DFT results

NiV2O6 (C2/c) (absolute temperature 600 K) was studied in r²SCAN+U, where its frequency below which phonons contribute 50% of κ_L equals 83 cm^-1 and its frequency below which phonons contribute 90% of κ_L equals 749 cm^-1.
Within r2SCAN, HfZr2Ni4Bi2Sb2 (I-42m) (at 600 K) is found to have a frequency below which phonons contribute 50% of κ_L of 48 cm^-1 and a frequency below which phonons contribute 90% of κ_L of 124 cm^-1.
Within r2SCAN, pyrite PtP2 (absolute temperature 600 K) is found to have a frequency below which phonons contribute 50% of κ_L of 93 cm^-1 and a frequency below which phonons contribute 90% of κ_L of 155 cm^-1.
Within r²SCAN+U, WOF3 (P2_12_12_1) (absolute temperature 600 K) is found to have a frequency below which phonons contribute 50% of κ_L of 41 cm^-1 and a frequency below which phonons contribute 90% of κ_L of 765 cm^-1.
AlSbO4 (Cmmm) (absolute temperature 600 K) was studied in r2SCAN, where its frequency below which phonons contribute 50% of κ_L equals 130 cm^-1 and its frequency below which phonons contribute 90% of κ_L equals 346 cm^-1.
Al5As2PSe3 (Pmm2) (absolute temperature 300 K) was studied in r2SCAN, where its frequency below which phonons contribute 50% of κ_L equals 56 cm^-1 and its frequency below which phonons contribute 90% of κ_L equals 134 cm^-1.
ZnTiTeO6 (P-31c) (absolute temperature 600 K) was studied in r2SCAN, where its frequency below which phonons contribute 50% of κ_L equals 76 cm^-1 and its frequency below which phonons contribute 90% of κ_L equals 366 cm^-1.
Within r2SCAN, MgHgS2 (P-4m2) (absolute temperature 300 K) is found to have a frequency below which phonons contribute 50% of κ_L of 91 cm^-1 and a frequency below which phonons contribute 90% of κ_L of 174 cm^-1.